r2SCAN gives a Ga atom (bonded to 4 O; 2.56 Å from the defect) at interstitial H (charge +1; as a hydroxyl; nearest metals Ga at 2.3 Å, Ga at 2.5 Å, In at 2.5 Å, Ga at 2.6 Å and Ga at 3.0 Å) in In-Ga-O in the amorphous phase (In:Ga at. ratio 1:5) (remark: not checked against measurements; a learned potential made the glass; without the cell's charged background, about 0.2 eV higher per unit of positive charge; with the core hole its sign may differ) an initial-state contribution to the Ga 1s binding energy shift from the average over Ga atoms in the defect-free film of -0.41 eV and an initial-state contribution to the Ga 1s binding energy shift, referenced to the same atom with no defect present of 0.31 eV.

r2SCAN gives a Ga atom (bonded to 4 O; 3.15 Å from the defect) at an O vacancy holding one H (charge +1; as H on metal; the missing O was bonded to 2 Ga and 1 Zn; nearest metals Ga at 1.8 Å, Zn at 2.0 Å, Ga at 2.8 Å, Zn at 3.3 Å and Ga at 3.5 Å) in amorphous In-Ga-Zn oxide (In:Ga:Zn = 1:3:2) (remark: not checked against measurements; a learned potential made the glass; includes a lasting rearrangement of the glass; without the cell's charged background, about 0.2 eV higher per unit of positive charge; with the core hole its sign may differ) an initial-state contribution to the Ga 1s binding energy shift from the average over Ga atoms in the defect-free film of -0.13 eV and an initial-state contribution to the Ga 1s binding energy shift, referenced to the same atom with no defect present of -0.14 eV.

r2SCAN predicts that a Ga atom (bonded to 4 O; 3.55 Å from the defect) at interstitial H (charge -1; as H on metal; nearest metals Ga at 1.7 Å, Zn at 1.7 Å, Ga at 3.0 Å, Ga at 3.1 Å and Ga at 3.2 Å) in Ga-Zn-O in the amorphous phase (Ga:Zn at. ratio 5:1) (remark: not checked against measurements; a learned potential made the glass; usually not the lowest form at this charge; includes a lasting rearrangement of the glass; without the cell's charged background, about 0.2 eV higher per unit of positive charge; with the core hole its sign may differ) has an initial-state contribution to the Ga 1s binding energy shift from the average over Ga atoms in the defect-free film of -0.11 eV and an initial-state contribution to the Ga 1s binding energy shift, referenced to the same atom with no defect present of -0.11 eV.

r2SCAN predicts that a Ga atom (bonded to 4 O; 3.92 Å from the defect) at interstitial H (charge -1; as a hydroxyl; nearest metals Zn at 2.7 Å, In at 2.7 Å, In at 3.1 Å, Zn at 3.2 Å and Ga at 3.3 Å) in amorphous phase of In-Ga-Zn-O with 1:4:1 cation stoichiometry (remark: not checked against measurements; a learned potential made the glass; metals trap two of the electrons, and in HSE06 such forms are almost never as stable as charge +1; without the cell's charged background, about 0.2 eV higher per unit of positive charge; with the core hole its sign may differ) has an initial-state contribution to the Ga 1s binding energy shift from the average over Ga atoms in the defect-free film of 0.30 eV and an initial-state contribution to the Ga 1s binding energy shift, referenced to the same atom with no defect present of -0.05 eV.